First-principles data

PBE run on TaWS4 (P-3m1, no. 164) (remark: doubtful) finished: N(E) within ~0.4 eV of EF = 0.319 states/eV per atom
rVV10 run on Hf3TaSe7Te (P3m1, no. 156), +3% uniaxial deformation along [0001], cell otherwise fixed finished: N(E) within ~0.4 eV of EF = 0.286 states/eV per atom, E_strain = 2.811 meV/atom, uniaxial stress (tension positive) = 1.075 GPa
PBEsol run on hexagonal Mg2Ni (P6222), +1.5% biaxial strain in the (10-10) plane finished: N(E) within ~0.4 eV of EF = 0.513 states/eV per atom, E_strain = 3.279 meV/atom, avg. in-plane stress (+ = tension) = 2.024 GPa
r2SCAN run on Mo5Ge3 (I4/mcm, no. 140) finished: N(E) within ~0.4 eV of EF = 0.609 states/eV per atom